Simulation summary

Calculations on Pb$_{6}$SSe$_{5}$ [C2/m] with HISS yield an elastic Debye temperature of 215.8 K. When unstrained SiC (2H, P63mc) is measured, the band gap is 3.2 eV. With rMGGAC, we obtain for 2H-SiC [P63mc] (+1.6% uniaxial strain along [1-100]) a theoretical band gap of 2.94 eV. With GGA-PBEsol, we obtain for CaAgBi [F-43m] an energy of formation of -0.56 eV/atom. Calculations on WTi$_{2}$C$_{2}$Si [P3m1] with GGA-PBEsol yield a bulk modulus of 226 GPa. Calculations on ordered Mo$_{0.5}$W$_{1.5}$Nb [P4/mmm] with GGA-PBEsol yield an elastic constant C33 of 454.6 GPa, an elastic constant C44 of 105.2 GPa, a Poisson's ratio (Hill average) of 0.308, a longitudinal speed of sound in a polycrystal of 5.467 km/s, a transverse speed of sound in a polycrystal of 2.879 km/s and an elastic Debye temperature of 379.2 K. Calculations on Hf4ZnAlC2 [P-6m2] with SCAN+rVV10 (remark: doubtful: it includes the strain energy of another functional's geometry) yield an energy of formation of -0.70 eV/atom. Calculations on Na2H2ClF3 [Pm] with QSGW yield a theoretical band gap of 9.89 eV. Calculations on MoWTaAg [Cmm2] with PET-OMat-S (machine-learned potential) yield a shear modulus (Hill average) of 43.05 GPa, a Young's modulus (Hill average) of 120.0 GPa, a Poisson's ratio (Hill average) of 0.394, a longitudinal speed of sound in a polycrystal of 4.195 km/s, a transverse speed of sound in a polycrystal of 1.753 km/s and an elastic Debye temperature of 230.3 K. Calculations on PtBr$_{3}$I [C2/m] with rVV10 yield a mean distance from Br to its nearest neighbour of 2.562 Å. Calculations on Ti$_{3}$Zr$_{3}$Ge$_{2}$As [P$\bar{6}$2m] with DFT-LDA yield a density of states within about 0.2 eV of the Fermi level of 0.396 states/eV per atom. With HSE, we obtain for V$_{2}$YLaO$_{8}$ [I$\bar{4}$m2] (at 12 GPa) a volume of 13.1 Å³/atom. Calculations on BaNaSF [P4/nmm] (+3.6% uniaxial strain along [001]) with r2SCAN+D3(BJ) yield an energy relative to the unstrained cell of 3.929 meV/atom and a uniaxial stress, positive in tension of 1.644 GPa. With r²SCAN, we obtain for Nb5Zn [P-62m] a density of states within about 0.2 eV of the Fermi level of 1.259 states/eV per atom, a Drude plasma energy (mean over directions) of 4.129 eV, a Drude plasma energy (in the basal plane) of 4.188 eV, a Drude plasma energy (along c) of 4.008 eV, a resistivity times mean free path, ρλ (mean over directions) of 9.335 10⁻¹⁶ Ω m² and a resistivity times mean free path, ρλ (in the basal plane) of 9.532 10⁻¹⁶ Ω m². Calculations on Ca2LaTaO6 [R-3] with HSE06+BSE (remark: doubtful) yield a binding energy of the lowest direct exciton of 0.872 eV, an energy of the lowest bright exciton of 4.931 eV and a refractive index at 589 nm with excitons of 2.123. Calculations on Ga$_{3}$AlRb$_{4}$Si$_{2}$Ge$_{2}$ [Imm2] with r²SCAN yield a hole mass (harmonic mean over directions) of 0.083 m_e, a highest zone-centre vibration of the computed cell of 436.0 cm⁻¹ and an energy of mixing from Rb2Ga2SiGe and Rb2Al2SiGe in the P-6m2 structure of 3.397 meV/atom. With r²SCAN, we obtain for In4As3Sb [R3m] (-1% biaxial strain in the (0001) plane) (remark: without LO-TO splitting) a top optical phonon of 222 cm-1.